* the aqueous cleavage of the Sn-O bond of Sn(OH)3-OSi(OH)3 (a cluster model of a silicate of Sn) by H3PO4, 3 further explicit waters, etchant at 1 mol/L, a path on which the metal first binds the new group: ωB97M-V/SMD//B3LYP-D4 (remark: this method missed its lab check; the change with temperature is unreliable; the vibrations don't confirm a saddle; the metal has fewer neighbors than in many solids, so may react far more easily than its film; the metal may hold too few waters; ωB97M-V's barriers on metals are below measured ones; forms with a further bridge, which can be much lower, were left out) Gibbs free energy barrier at 80 °C (largest rise from the reactants or any preceding minimum) 50.0 kJ/mol, log10 of the pseudo-first-order Eyring rate constant per bond in s⁻¹ at 80 °C and 1 mol/L etchant 5.5, Gibbs free energy barrier at 160 °C (largest rise from the reactants or any preceding minimum) 49.4 kJ/mol, log10 of the pseudo-first-order Eyring rate constant per bond in s⁻¹ at 160 °C and 1 mol/L etchant 7.0
* O on S's site beside O on S's site in the same plane in free-standing monolayer 2H-MoS2: rev-vdW-DF2 charge state with the lowest formation energy at midgap E$_F$ 0.00 e
* PtAl$_2$ [Fm$\bar{3}$m], (100) facet, outer planes as cut: Al2/Pt/Al2/Pt at depths of 0.0/1.5/3.0/4.4 Å: rev-vdW-DF2 (remark: not checked against measurements) E$_{vac}$ − E$_F$ 4.13 eV
* am-InGaZnO$_4$ with a surface OH concentration of 6.9 per nm², In atom (bonded to 3 Cl, and to 2 O of the surface) of intact adsorbed InCl3, surface coverage 0.86 nm⁻²: HSE06 ΔSCF on r2SCAN+rVV10 geometries (remark: its lab check passed, but had no case like this; one small patch, and a learned potential made the glass; the surface is metastable, as it has a lower form; partly dissociated, with a bond stretched by over 18%; its calibration, in a metal, may not carry over; a bond of the surface opens) In 3d5/2 XPS binding energy referred to the vacuum level of the surface before adsorption and calibrated to a single measured peak 450.41 eV
* the gas-phase reaction [AlH2(SH)]2 → 2 AlH2(SH): a collision-limit estimate on CCSD(T)//PBE0-D3(BJ) (remark: not checked against measurements) log10 of the upper-bound first-order rate constant (s⁻¹) in the high-pressure limit at 200 °C 2.2, log10 of the upper-bound first-order rate constant (s⁻¹) in the high-pressure limit at 300 °C 5.1, log10 of the upper-bound first-order rate constant (s⁻¹) in the high-pressure limit at 400 °C 7.1
* SiI$_3$(ads) → SiI$_2$(ads) + I(ads) on the Mo(110) surface: harmonic transition-state theory on rev-vdW-DF2 (remark: this method missed its lab check on barriers; a reactant or product has no intact minimum; further bonds break past the saddle) log10(k$_1$/s⁻¹), forward step, T = 200 °C 12.2, log10(k$_1$/s⁻¹), forward step, T = 300 °C 12.2, log10(k$_1$/s⁻¹), forward step, T = 400 °C 12.2
* low quartz (SiO$_2$), carbon at the silicon position next to germanium at the silicon position (CSi–GeSi), charge -1, spin 1/2, about C1 symmetry, nucleus: C with 4 O at 1.32 to 1.42 Å, part of the defect, 2.9 Å from the atom with the most spin: PBEsol on HSE06 geometries (remark: this charge is never the stable one) ¹³C Fermi contact term a -6.03 MHz, b(¹³C) (where A∥ = a + 2b) 1.47 MHz, Voronoi spin population of the atom 0.006 electrons
* h-BN [P63/mmc], C on N's site, at the measured lattice, charge 0, spin 1/2, about D3h symmetry, nucleus: B with 3 N at 1.44 to 1.46 Å, 2.9 Å from the atom with the most spin, mean of 3 alike: r2SCAN on HSE06 geometries (remark: in a test radical the isotropic part was over 25% off the all-electron value) ¹¹B Fermi contact term A$_{iso}$ -1.56 MHz, ¹¹B anisotropic hyperfine constant b (A∥ = a + 2b) -0.47 MHz
* Mn in place of one Ir atom 2.2 Å below the Ir(111) surface: BEEF-vdW on rescaled rev-vdW-DF2 geometries (remark: the same calculation in rev-vdW-DF2 missed its lab check on pure metals) energy change on replacing one Ir with Mn (free-atom Mn and solid Ir references) -4.30 eV, E$_{seg}$ (vs. equivalent site 4.4 Å deep, negative when this site is preferred) -0.34 eV
* gas-phase dissociative ionization e⁻ + Mo(CO)5(PMe3) → Mo(CO)5 + PMe3⁺ + 2 e⁻: PBE0-D3(BJ)//ωB97X-D3(BJ) (remark: not checked against measurements) 0 K thermochemical threshold energy 9.65 eV
* Ni(C$_2$H$_6$O$_2$)(H$_2$O)$_4$²⁺ (aq), octahedral, triplet, ligand bound by 2 alcohol OH, protonated at coordinated alcohol O ×2; ligand, in any protonation state: ethylene glycol: ωB97M-V/SMD//B3LYP-D4 with no outer waters intrinsic atomic orbital partial charge on nickel 1.40 e, intrinsic atomic orbital charge on the ethylene glycol ligand 0.20 e, IAO group charge averaged over the water ligands 0.10 e, q$_{IAO}$(most positive H) 0.437 e, atomic spin population of nickel 1.78
* polar orthorhombic HfO$_2$ [Pca2$_1$], arsenic at the hafnium position (AsHf): DD-RSH-CAM (remark: this method missed its lab check) (1+/1-) defect level above the top of the valence band 3.31 eV, (1+/1-) defect level below the bottom of the conduction band 3.80 eV
* reaction Ge(NH$_2$)$_4$(g) + e⁻ → Ge(NH$_2$)$_3$(g) + NH$_2$⁺(g) + 2e⁻: r2SCAN-D4//ωB97X-D3(BJ) (remark: not checked against measurements) 0 K thermochemical threshold energy 14.54 eV
* (2×1)-reconstructed silicon (100) surface with one hydrogen atom bonded to each dimer atom, one impact of a neutral 25 eV Ar atom, incident along the normal, aimed at a point 0.1 Å from the middle of the widest gap between the top atoms, on a line that passes 1.91 Å from Si 1.2 Å below the top and 0.15 Å from Si 2.5 Å below the top, slab at 0 K: r2SCAN molecular dynamics (remark: the slab is thin for this impact; one trajectory, not a mean) final E$_k$(remaining atoms) at t = 551 fs 2.87 eV, increase in potential energy at the end of the 551 fs run 10.46 eV, energy extracted by the damping forces emulating the rest of the solid over the whole 551 fs run 11.41 eV
* ordered Hf$_{0.5}$Zr$_{0.5}$O$_2$ [Pc], oxygen vacancy next to an oxygen vacancy (VO–VO), polar orthorhombic phase, Hf and Zr in alternate (001) planes, charge -2, on the O site with 2 Hf at 2.04 to 2.13 Å and 1 Zr at 2.17 Å and the O site with 2 Hf at 2.13 to 2.25 Å and 2 Zr at 2.13 to 2.26 Å, atom: Hf with 5 O at 2.09 to 2.31 Å, 1.9 Å from the defect: DFT-r2SCAN (remark: the vacancy's electrons may be shared out unevenly) ground-state partial charge on hafnium from Bader analysis 1.87 e, shift in the QTAIM atomic charge of Hf from its value in the defect-free crystal -0.79 e
* substitutional As at a site 0.7 Å below the Ru(10$\bar{1}$0) surface, As does not stay on-site when relaxed: rev-vdW-DF2 (remark: this method missed its lab check on pure metals) formation energy of substitutional As at the Ru site relative to AsH$_3$(g) − 3/2 H$_2$(g) and Ru(s) -2.12 eV, E$_{seg}$ (vs. equivalent site 4.6 Å deep, negative when this site is preferred) -2.21 eV
* bare Ge(100), with buckled dimers (p(2×2)), O atom (bonded to 3 Ge of the surface) of reacted O3 (split into O (on Ge) and O2 (on Ge)), coverage 0.78 per nm²: r2SCAN ΔSCF on r2SCAN+rVV10 geometries (remark: other products may be lower) O 1s XPS binding energy referred to the vacuum level of the surface before adsorption and calibrated to a single measured peak 535.75 eV
* asymmetric Σ75 (3 $\bar{4}$ 0)/(2 $\bar{1}$1 10) coincidence site lattice boundary of 52.2° misorientation in CsCl-type RhAl with Rh substituted for Al, lowest-energy candidate structure, antisites per unit area: 6.01 nm⁻²: LAK + Landauer transport (remark: the same calculation in r2SCAN missed its lab check on pure metals' clean boundaries; includes any change in the boundary's own structure; a lower structure may exist) excess specific resistance relative to the clean boundary -1.23 fΩ m²
* removal of NCO from gaseous SiCl$_3$(NCO) to leave SiCl$_3$: B2GP-PLYP-D3(BJ)//ωB97X-D3(BJ) (remark: not checked against measurements) BDE(0 K) 5.16 eV
* SiBr$_4$* dissociation to SiBr$_3$* + Br* over Si-terminated HfSi(210) (lattice constants b < c < a): harmonic transition-state theory on RPBE//rev-vdW-DF2 (remark: the reactant is unbound in this method, so this means little) log10(k$_1$/s⁻¹), forward step, T = 200 °C 10.4, log10(k$_1$/s⁻¹), forward step, T = 300 °C 10.8, log10(k$_1$/s⁻¹), forward step, T = 400 °C 11.1
* clean c-TaN(100) with a distorted structure, surface Ta atom (bonded to 5 N, and to F of the adsorbate; 0.5 Å below the adsorbate-free surface's top heavy atom) beside reacted HF (split into F (on Ta) and H (on Ta)), surface coverage 0.65 nm⁻²: r2SCAN+rVV10 (remark: the thin slab distorts; the surface is metastable, as it has a lower form; other products may be lower) shortest Ta-N bond distance 2.19 Å, length of the longest tantalum–nitrogen bond 2.34 Å, Ta–F bond length to the adsorbate 1.90 Å
* gaseous Hf(OMe)2, name: dimethoxohafnium: binary-encounter-Bethe (BEB) theory on Hartree-Fock orbitals with an ωB97M-V threshold (remark: not checked against measurements; Hartree-Fock's electronic state may differ from DFT's) Maxwellian electron-impact ionization rate coefficient at T$_e$ = 2 eV 1.7e-15 m³/s, Maxwellian electron-impact ionization rate coefficient at T$_e$ = 3 eV 7.4e-15 m³/s, Maxwellian electron-impact ionization rate coefficient at T$_e$ = 5 eV 3e-14 m³/s, Maxwellian electron-impact ionization rate coefficient at T$_e$ = 10 eV 1.1e-13 m³/s
* Ta_3 on clean TiN(100), most stable isomer lying flat on the surface: r2SCAN+rVV10 shortest intracluster Ta–Ta distance 2.52 Å, nearest-neighbor distance to a surface N atom 2.01 Å, total Bader charge of the cluster 0.56 e, net Hirshfeld spin moment of the cluster 1.6 Bohr magnetons, cluster–support adhesion energy, E$_{adh}$ (gas-phase cluster fixed in the adsorbed geometry as reference, positive for binding) 8.86 eV
* O vacancy with 2 of its neighboring O swapped for 2 N, near the a-SiO$_2$/a-InGaZnO$_4$ interface, z = 0.8 Å into amorphous InGaZnO$_4$, with z = 0 at interface 1: DFT-HSE06 (remark: one site in one model; this method missed its lab check) A$_{iso}$(14N) of the atom with the highest spin population, q = +1 19.3 MHz